{"formula": "ScAlTe3", "sg": "R-3", "xc": "DFT-HSE06", "theoretical E_g [eV]": 0.85}
{"formula": "Rb2In2As2O", "sg": "C2/m", "xc": "DD-RSH-CAM", "theoretical E_g [eV]": 1.67}
{"formula": "ZrAuIn", "sg": "P-62m", "case": "(10-10) slab, slab thickness = 6.2 Å", "xc": "DFT-PBEsol", "theoretical E_g [eV]": 0.00}
{"formula": "Ag2AsSe3", "sg": "Imm2", "case": "(010) slab, slab thickness = 18.0 Å", "xc": "SG4", "theoretical E_g [eV]": 0.00}
{"formula": "Ga5N2P3", "sg": "Imm2", "case": "(100) surface, 5.4 Å film", "xc": "HSEsol", "theoretical E_g [eV]": 1.43}
{"formula": "Tl2Pb2Se3", "sg": "C2/m", "case": "(110) slab, slab thickness = 12.4 Å", "xc": "HISS", "theoretical E_g [eV]": 1.64}
{"formula": "Pt2PdTe6", "case": "(11-20) slab, thickness ≈ 10 Å, indexed as {10-10} in the underlying hexagonal cell, Se substituted for the outermost Te", "xc": "DFT-PBEsol", "theoretical E_g [eV]": 0.00}
{"formula": "Zr4TaS10", "sg": "C2/m", "case": "atomically thin sheet, 2-layer", "xc": "rVV10", "theoretical E_g [eV]": 0.00}
{"formula": "Mn3CoSe4", "sg": "P-43m", "xc": "DFT-PBEsol", "remark": "not the ground state; doubtful", "theoretical E_g [eV]": 0.00}
{"formula": "BeZnCd8S4Te6", "sg": "Pm", "xc": "PBE0", "theoretical E_g [eV]": 1.59}
{"formula": "TaNb2", "sg": "Cmmm", "case": "(010) slab, slab thickness = 20.8 Å", "xc": "DFT-HSE06", "theoretical E_g [eV]": 0.00}
{"formula": "CaMgAg3AuIn2", "sg": "Cm", "xc": "DFT-PBEsol", "theoretical E_g [eV]": 0.00}
{"formula": "Hf4Ta2NbC7", "sg": "C2/m", "xc": "rev-vdW-DF2", "theoretical E_g [eV]": 0.00}
{"formula": "NbMoWPt2Si6", "sg": "Cm", "xc": "OFR2", "theoretical E_g [eV]": 0.00}
{"formula": "Y3IrO7", "sg": "Cmcm", "xc": "HISS", "remark": "doubtful", "theoretical E_g [eV]": 1.59}
{"formula": "Sc2S3", "sg": "R-3c", "xc": "DFT-HSE06", "theoretical E_g [eV]": 2.59, "expt.": "Sc2S3 (Fddd): band gap 2.8 eV"}